Simulation summary

Nb_W+F_Se complex, two substituents on neighbouring sites, in isolated free-standing monolayer 2H-WSe2
functional: rev-vdW-DF2
remark: not checked against measurements
association energy for neutral defects (energy released on pairing): 1.55 eV

Σ83 (735)[11-2] symmetric tilt grain boundary in rock-salt ZrN
functional: DFT-r2SCAN
remark: not checked against measurements
separation work with plain, relaxed crystal surfaces as the final state: 2.87 J/m²
work of cohesion of the perfect crystal across the grain-boundary planes: 5.20 J/m²

Al0.75Sc0.25N (wurtzite), Si content 6.25% of cation sites, compensating cation vacancies 2.08% of cation sites, (0001) film at +1% biaxial strain, one quasi-random Al32Sc12Si3N48 cell, uniform polarization reversal through the layered hexagonal structure
functional: DFT-PBEsol
remark: not checked against measurements
ferroelectric switching barrier: 186.8 meV per formula unit
energy of the polarization-reversed state with respect to the starting state, for a fixed dopant arrangement: -0.6 meV per formula unit
P_s = ΔP/2 along the c axis: 109.3 μC/cm²

the reaction SiH2I2* → SiH2I* + I* on Si-terminated PtSi(011) (axes b < a < c) precovered with 6.3 I per nm², 1.58 nm² cell
functional: optB88-vdW//rev-vdW-DF2
remark: the same calculation in rev-vdW-DF2 missed its lab check on clean surfaces' barriers; the barrier may be too high, as the path starts above the reactants' lowest state; the layer rearranges into a higher form than its reference, and a lower one may exist
E_TS − E(gas-phase reactant): 1.22 eV

wurtzite GaN [P63mc], Fe on Ga's site next to interstitial Be, in its lowest form at each charge
functional: DD-r2SCAN
remark: not checked against measurements
defect relaxation volume in charge state +1 at E_F = E_VBM: 7.2 Å^3
V_rel (q = +1, E_F = CBM): 13.3 Å^3
strain derivative of the defect formation energy, dE_f/dε, for biaxial tension in the (001) plane, q = +1, E_F at the VBM: -99 meV/%
rate of change of the formation energy with uniaxial-stress tensile strain along [100], q = +1, Fermi energy at the valence band edge, lowest value over orientations: -35 meV/%
max. dE_f/dε over orientations (uniaxial stress ∥ [100], tensile ε > 0, q = +1, E_F = E_VBM): -31 meV/%

vitreous GeSe, reaction Ge-Ge + H2S → Ge-SH + H-Ge of one molecule with one Ge-Ge bond, at one 2.6 Å bond picked as typical, with the attacked Ge bonded to 3 Se and 1 Ge, and the leaving Ge to 2 Se and 1 Ge at angles of 94° and 103° to the bond
functional: PBE0-D3(BJ) on r2SCAN+rVV10 geometries
remark: barely checked against measurements; a learned potential made the glass; other bonds change too; probably about 0.2 eV too low, to judge by coupled cluster on molecules; includes the molecule's move from another atom, where it may react more easily; the attacked bond doesn't fully break
E_a (from the molecule's lowest state next to the bond): 1.27 eV

Be/Ge co-substituted wurtzite AlN with cation-site fractions of 25% Be and 25% Ge, stress-free, one quasi-random Al24Be12Ge12N48 cell, uniform polarization reversal through the layered hexagonal structure
functional: DFT-r2SCAN
remark: not checked against measurements
ferroelectric switching barrier: 381.3 meV per formula unit
energy of the polarization-reversed state with respect to the starting state, for a fixed dopant arrangement: 6.2 meV per formula unit
P_s = ΔP/2 along the c axis: 143.4 μC/cm²

monoclinic Ga2O3, Os_Ga, on the Ga site with 6 O neighbours at a mean 2.00 Å, net spin 2 μB at charge +1 and 1 μB at charge 0
functional: HISS
mass-weighted atomic displacement between the relaxed +1 and 0 charge states: 1.28 amu^½ Å
maximum displacement of any atom between the q = +1 and q = 0 geometries: 0.10 Å

amorphous mixed oxide of indium, gallium and zinc in the atomic proportions 4:1:1, In atom (with a share of the trapped electrons; neighbours O at 2.08, 2.13, 2.27 and 2.44 Å; nearest metal In at 2.90 Å; 1.73 Å from the defect) at an O vacancy (charge 0; the missing O was bonded to 3 In; nearest metals In at 1.7 Å, In at 2.1 Å, In at 2.5 Å, In at 3.1 Å and In at 3.1 Å)
functional: LAK on r2SCAN geometries
remark: such values missed their lab check, which had only other elements; a learned potential made the glass; it may ionize in a larger cell
¹¹⁵In NQCC (C_Q): 223 MHz
η (EFG): 0.24

AlN(10-10) with all Al on-top sites singly occupied by NH2 and all N on-top sites by H, band of the antisymmetric N-C stretch of CH3 bonded to N (the higher in wavenumber of 2 such; 2 modes per cell) at the reacting site after the step N-H* + Hf(NMe2)4 → N-Hf(NMe2)3* + HNMe2, 0.9 nm² cell
functional: r2SCAN+rVV10
remark: the product may have lower forms
average length of the stretching bonds: 1.446 Å

dissociation of adsorbed O3 into adsorbed O2 and O on CH2CHCH2-precovered Ir(211) (1.8 CH2CHCH2 per nm²), 1.09 nm² cell
functional: harmonic transition-state theory on r2SCAN+rVV10//rev-vdW-DF2
remark: the same calculation in rev-vdW-DF2 missed its lab check on clean surfaces' barriers; a stray imaginary mode, so a lower structure may lie near; an adsorbed state may be short-lived; it may split as it lands; no saddle, as the path falls straight to the products
log10 of the forward rate constant in s⁻¹ at 200 °C: 12.1
log10 of the forward rate constant in s⁻¹ at 300 °C: 12.1
log10 of the forward rate constant in s⁻¹ at 400 °C: 12.1

gas-phase ion-pair formation e⁻ + Se(NEtMe)2 → Se(NEtMe)⁻ + NEtMe⁺ (rearranged) + e⁻
functional: r2SCAN-D4//ωB97X-D3(BJ)
remark: not checked against measurements
thermochemical threshold E_th(0 K): 5.49 eV